First-principles data

Q: What does GGA-PBE give for PbSi5C4Ge2 [Pmm2]?
A: The density is 4.997 g cm⁻³, the average nearest-neighbor distance ⟨dNN⟩ is 2.085 angstrom, the unit-cell parameter a is 3.442 angstrom, the unit-cell parameter b is 3.454 angstrom, the c is 15.12 angstrom and the average Pb-site bond length (4 nearest neighbors) is 2.280 angstrom.

Q: What does MACE-MPA-0 (machine-learned potential) give for zinc metastannate (ZnSnO3) [R-3] (fixed ZnGeO3 cell)?
A: The bulk modulus B is 296 GPa.